Simulation summary

1. Rb2NiBr5 (I4mm, No. 107), (100) surface plane, t_film = 18.6 Å: DFT (PBEsol) specific surface energy 0.13 J m-2
2. Mn3InGaAl (Pm): DFT (PBEsol) magnetization M 1.24 μB per atom
3. CsAgCl2, (001) film, about 11 Å thick, with Au for the outermost Ag: HSE06@PBE ionization energy 5.94 eV
4. CaBi2O4 (C2/m, No. 12), Mg(Bi), 1 in every 8 substituted: r2SCAN+rVV10 total magnetization of the cell 1 Bohr magnetons, largest local spin magnetic moment μ_spin 0.131 Bohr magnetons
5. NiCu5 (Amm2, No. 38), (010) surface plane, t_film = 6.3 Å: r2SCAN meta-GGA mean nearest-neighbour distance 2.420 Å, z_max − z_min of the slab's atomic positions 4.911 Å, smallest interatomic separation 2.322 Å
6. MgRuGa (Amm2), (100) surface, 6.3 Å film: PET-MAD-S 1.6 (machine-learned potential) specific surface energy 1.51 J m-2
7. Li2AlGaTe2Se2 (P1): PET-OMat-S (machine-learned potential) compression modulus 31 GPa
8. Ta2Mo4B3C (Amm2, No. 38): PET-MAD-S 1.6 (machine-learned potential) atomic volume 11.7 Å³ per atom
9. CoNi4Cu (P4/mmm, No. 123), (101) surface plane, t_film = 9.6 Å: r2SCAN meta-GGA magnetization M 0.77 μB per atom
10. Cd4SiSe6 (Cc, No. 9), Te(Se) (site 2 of 6), 1 in every 24 substituted: HSE06 hybrid DFT calculated largest spacing between adjacent energy levels near the Fermi level 1.631 eV, calculated E_LUMO − E_HOMO 1.631 eV [experimental value: undoped Cd4SiSe6 (monoclinic, Cc): band gap = 1.95 eV]
11. 2H-MoSe2, Ca(Mo), with 12.5% calcium: rVV10 (remark: doubtful) total magnetization of the cell 2.062 Bohr magnetons
12. AuPd2InSn2, (10-10) film, about 12 Å thick (on the ordered crystal's own axes), with Pb for the outermost Sn: HSE06 hybrid DFT calculated energy band gap 0.00 eV
13. CaAg2In (Fm-3m, No. 225), (110) surface plane, t_film = 4.9 Å: HSE06 hybrid DFT density of states within about 0.2 eV of the Fermi energy 0.403 states/eV per atom
14. Ni5CuAl4 (P4/mmm), (101) surface, 11.3 Å film: r2SCAN meta-GGA mean nearest-neighbour distance 2.418 Å, z_max − z_min of the slab's atomic positions 10.50 Å, smallest interatomic separation 2.318 Å
15. Al2O3 (Pbcn), P substituting for O (site 1 of 2), 1 in 24: HSE06 hybrid DFT lattice parameter a 6.958 Å, unit-cell edge length b 4.881 Å, cell parameter along the c axis 5.214 Å, mean distance between the dopant and its 4 nearest neighbours 2.203 Å, lattice volume change on a per-atom basis 7.013 %
16. Sn5Ge3Si4 (Pm, No. 6), P(Sn) (site 5 of 5), 1 in every 10 substituted: r2SCAN meta-GGA substitution energy E_sub 0.14 eV